compound, space group, case, functional, specific surface energy [J/m²]
intermetallic TiMoTc2(311) surface, #225, -, r²SCAN+rVV10, 3.7
Ga2TeS2, Cc, (31-1) surface, r²SCAN+rVV10, 0.4
Cu2IrO5, C2/c, (31-4) surface, r2SCAN, 0.9
intermetallic Ni5InAl2(131) surface, #65, no spin, r2SCAN, 1.8
cubic barium zirconate(210) surface, #221, -, r2SCAN, 1.4
MgZnSeS(11-20) surface, #160, -, r2SCAN, 0.6
Ga2Se3, R-3m, (0001) surface, r²SCAN+D4, 0.1
hexagonal Sc3In(10-13) surface, -, -, r2SCAN, 1.3